Au_Cu (11-fold site) in BaCu8P4 [P-1] (1 in 16) was studied in r2SCAN, where its unit-cell parameter a equals 3.884 angstrom, its b-axis lattice constant equals 7.453 angstrom, its c-axis lattice parameter equals 7.487 angstrom, its doped-site bond distance d_avg, averaged over the 11 nearest neighbours equals 2.694 angstrom and its change in average atomic volume equals 2.343 %. MgHgS2 [Pmc21] was studied in r2SCAN, where its unit-cell parameter a equals 4.116 angstrom, its b-axis lattice constant equals 7.054 angstrom and its c-axis lattice parameter equals 6.689 angstrom. Te_I in ZrIBr2 [Ama2] (1 in 8) was studied in r2SCAN+D3(BJ) (remark: doubtful: the cells may differ in a second way, such as a distortion that only some of them made, so their differences needn't come from the stated change), where its unit-cell parameter a equals 6.336 angstrom and its change in average atomic volume equals 0.000 %. Within r2SCAN, Rb2MgMnF6 [P4/mmm] (remark: not the ground state) is found to have a unit-cell parameter a of 5.858 angstrom and a c-axis lattice parameter of 4.152 angstrom. Within r2SCAN, Ti_Zr in Zr3Zn3N [Fd-3m] (1 in 12) is found to have a unit-cell parameter a of 12.03 angstrom, a doped-site bond distance d_avg, averaged over the 2 nearest neighbours of 2.131 angstrom and a change in average atomic volume of -1.218 %. HfZrS2Se2 [C2/m] was studied in r2SCAN+D3(BJ), where its unit-cell parameter a equals 25.10 angstrom, its b-axis lattice constant equals 3.714 angstrom, its c-axis lattice parameter equals 6.418 angstrom, its ρ_calc equals 5.645 g/cc, its average nearest-neighbor distance equals 2.584 angstrom and its conventional unit-cell parameter β equals 104.7 deg. Within PBEsol, FeCo2Ni2 [R-3m] is found to have a unit-cell parameter a of 2.457 angstrom, a c-axis lattice parameter of 30.23 angstrom, a ρ_calc of 9.178 g/cc, an average nearest-neighbor distance of 2.439 angstrom and a minimum atomic pair distance r_min of 2.413 angstrom. Within r2SCAN, Hf_Ca (next to 4 As and 6 Pt) in CaPtAs [Pmc21] (1 in 8) is found to have a unit-cell parameter a of 4.290 angstrom, a b-axis lattice constant of 8.634 angstrom, a c-axis lattice parameter of 6.722 angstrom, a doped-site bond distance d_avg, averaged over the 10 nearest neighbours of 2.949 angstrom and a change in average atomic volume of -2.611 %. Within HSE06, Pb5TeSe4 [P-1] is found to have a unit-cell parameter a of 4.411 angstrom, a b-axis lattice constant of 7.637 angstrom, a c-axis lattice parameter of 9.871 angstrom, a ρ_calc of 8.093 g/cc, an average nearest-neighbor distance of 3.083 angstrom and a mean bond length at the Te site for 6-fold coordination of 3.210 angstrom. Pt_Ni in Fe2NiB2 [P4/mbm] (1 in 8) was studied in PBEsol, where its unit-cell parameter a equals 5.349 angstrom, its c-axis lattice parameter equals 2.941 angstrom, its doped-site bond distance d_avg, averaged over the 4 nearest neighbours equals 2.202 angstrom and its change in average atomic volume equals 2.073 %. Within r2SCAN, Sb_Te (site 5 of 5) in Zn8Se3Te5 [P3m1] (1 in 15) is found to have a unit-cell parameter a of 4.190 angstrom, a c-axis lattice parameter of 27.72 angstrom, a doped-site bond distance d_avg, averaged over the 4 nearest neighbours of 2.576 angstrom and a change in average atomic volume of -0.156 %. Zn_Cu in YCuF6 [R-3] (1 in 4) was studied in r2SCAN, where its unit-cell parameter a equals 5.192 angstrom, its c-axis lattice parameter equals 14.24 angstrom, its doped-site bond distance d_avg, averaged over the 6 nearest neighbours equals 1.922 angstrom and its change in average atomic volume equals 0.837 %. NiGe2 [Fm-3m] was studied in r2SCAN, where its unit-cell parameter a equals 5.677 angstrom, its ρ_calc equals 7.402 g/cc, its average nearest-neighbor distance equals 2.458 angstrom and its minimum atomic pair distance r_min equals 2.458 angstrom. Within r2SCAN, ScAu2Zn [Fm-3m] is found to have a unit-cell parameter a of 6.526 angstrom. Cd_Si in C40 titanium disilicide (16.7% Cd) was studied in r2SCAN, where its unit-cell parameter a equals 4.831 angstrom, its c-axis lattice parameter equals 6.728 angstrom, its doped-site bond distance d_avg, averaged over the 10 nearest neighbours equals 2.779 angstrom and its change in average atomic volume equals 8.285 %. Within r2SCAN, Sr2SnS3 [C2/c] is found to have a unit-cell parameter a of 7.338 angstrom, a b-axis lattice constant of 12.69 angstrom, a c-axis lattice parameter of 7.333 angstrom, a ρ_calc of 4.026 g/cc, an average nearest-neighbor distance of 2.977 angstrom and a conventional unit-cell parameter β of 109.5 deg.